Simulation summary

Task: estimate the vdW-DF3-opt2 result for Ac₂BiI₂ [R3̄m].
Answer: calculated energy gap of a single layer in vacuum 0.00 eV

Q: What does r2SCAN+D4 give for ordered HfNI₀.₅Br₀.₅ [P2₁/m]?
A: The calculated energy gap of a single layer in vacuum is 1.69 eV.